Simulation summary

Crystal & Space group & Case & Theory & Remark & Result \\
\hline
chlorine-terminated Si(001)-2×1 surface & - & reaction P(SiH3)3(g) + Cl* → P(SiH3)2* + SiH3Cl(g) (exchange with a surface group; the two bonds swap partners) at a surface Ge atom next to Si, surface cell area 2.36 nm² & transition-state theory on ωB97M-V//r2SCAN+rVV10 & not checked against measurements & log10 of the rate of crossing the barrier in s⁻¹ (from the gas at 1 Torr, per free site, 400 °C) -5.8; log10 of the rate of crossing the barrier in s⁻¹ (from the gas at 1 Torr, per free site, 600 °C) -4.7; log10 of the rate of crossing the barrier in s⁻¹ (from the gas at 1 Torr, per free site, 800 °C) -4.0; log10 of the rate of crossing the barrier in s⁻¹ (from the gas at 1 Torr, per free site, 1000 °C) -3.5; log10 of the rate constant of crossing the barrier in s⁻¹ (from the adsorbed state, 400 °C) 2.9; log10 of the rate constant of crossing the barrier in s⁻¹ (from the adsorbed state, 600 °C) 4.4 \\
gas-phase dissociative ionization e⁻ + InF3(SMe2) → InF3 + Me2S⁺ + 2 e⁻ & - & - & r2SCAN-D4//ωB97X-D3(BJ) & not checked against measurements & thermochemical threshold energy at 0 K 9.74 eV \\
second transition state in the aqueous cleavage of the Si-C bond of Si(CH2SiH3)F2-CH2SiH3 (a cluster model of SiC or SiCO) by F⁻ & - & 3 further explicit waters, etchant at 1 mol/L, associative path; at this point: Si-O forms, Si-C breaks and H transfer & ωB97M-V/SMD//B3LYP-D4 & - & Si-C Wiberg bond order (bond to the leaving group) 0.26; intrinsic atomic orbital charge on the central Si 1.84 e; intrinsic atomic orbital charge on the leaving C -1.13 e; Si-O Wiberg bond order (forming bond) 0.45 \\
amorphous mixed oxide of indium, gallium and zinc in the atomic proportions 3:2:1 & - & O atom (bonded to 4 In; 2.66 Å from the defect) at an O vacancy holding one H (charge +1; as H on metal; the missing O was bonded to 2 In and 2 Ga; nearest metals Ga at 2.1 Å, In at 2.2 Å, In at 2.2 Å, Ga at 2.4 Å and In at 3.5 Å) & DFT (r2SCAN) & not checked against measurements; a learned potential made the glass; without the cell's charged background, about 0.2 eV higher per unit of positive charge; with the core hole its sign may differ & initial-state O 1s binding-energy shift (relative to its element's mean in the defect-free film) -0.25 eV; initial-state O 1s binding-energy shift (relative to the same atom without the defect) 0.06 eV \\
F-covered monoclinic HfO$_2$($\bar{1}$11), 18.3 F atoms/nm² & - & reaction Hf* + 4 F* + Si(CH3)3(OCH3)(g) → Hf vacancy + HfF3(OCH3)(g) + SiF(CH3)3(g) at a top Hf atom (originally bonded to already come out onto the surface, 6.3 Å from its site, and has 6 F), 1.31 nm² cell of a rebuilt version of the surface & r2SCAN+rVV10 & this method missed its lab check on which materials etch; the surface has many rebuilt forms, and lower ones may exist; the surface is metastable, as it has a lower form & overall reaction energy per atom removed 2.67 eV \\
reaction Al(EtCp)Cl2* → Al(EtCp)Cl* + Cl* on Al-terminated RuAl(100) & - & - & RPBE//rev-vdW-DF2 & this method puts whole depositions too far uphill & reaction energy (each species adsorbed separately) 0.04 eV \\
orthorhombic AgCa & Cmcm & single-crystalline, (101) top surface, I ∥ [10$\bar{1}$], specularity parameter p = 0 at all surfaces & r2SCAN + a Boltzmann size-effect model & not checked against measurements; its bulk resistivity comes from a calculation that missed its lab check & thin-film resistivity at 295 K (5 nm thick) 30.7 μΩ cm; thin-film resistivity at 295 K (10 nm thick) 21.1 μΩ cm; thin-film resistivity at 295 K (20 nm thick) 15.8 μΩ cm \\
gaseous ReI & - & name: rhenium monoiodide & B2GP-PLYP-D3(BJ)//ωB97X-D3(BJ) & not checked against measurements; probably a little low, as the bonds to iodine come out too short & anion vertical detachment energy 1.99 eV \\
amorphous InGaZnO$_4$ quenched at 270 K/ps & - & In atom (bonded to 6 O at 2.07 to 2.62 Å), defect-free quenched configuration #4 & LAK on r2SCAN geometries & such values missed their lab check, which had only other elements; a learned potential made the glass & quadrupole coupling C_Q of ¹¹⁵In 286 MHz \\
Cl in place of one Cu atom 4.1 Å below the Cu(111) surface & - & - & rev-vdW-DF2 & this method missed its lab check on pure metals & substitution energy (Cl taken from gaseous HCl minus ½ H2, Cu returned to solid Cu) 2.18 eV \\
WCl$_5$···Si(OH)(OSiH$_3$)$_3$ reactant complex on the gas-phase pathway to W(OH)Cl$_4$ + SiCl(OSiH$_3$)$_3$ & - & doublet; second reactant: a molecular model of a lone silanol; surface modeled: silica & r2SCAN-D4//ωB97X-D3(BJ) & not checked against measurements; strong spin-orbit coupling is left out & enthalpy at 298 K relative to the separated reactants -79.0 kJ/mol \\
wet-etch step in which aqueous Cl⁻ breaks the Ge-O bond of Ge(OH)$_3$-OSiH$_3$ (cluster model for SiGe oxide) & - & 3 extra explicit H2O, [etchant] = 1 M, associative pathway & ωB97M-V/SMD//B3LYP-D4 & this method missed its lab check & electronic energy of the reactant complex relative to the separated reactants -56.6 kJ/mol; electronic energy of the first transition state relative to the separated reactants (Ge-Cl forms) -34.7 kJ/mol; electronic energy of the intermediate relative to the separated reactants (adduct) -37.9 kJ/mol; electronic energy of the second transition state relative to the separated reactants (Ge-O breaks) 17.6 kJ/mol; electronic energy of the product complex relative to the separated reactants -26.3 kJ/mol \\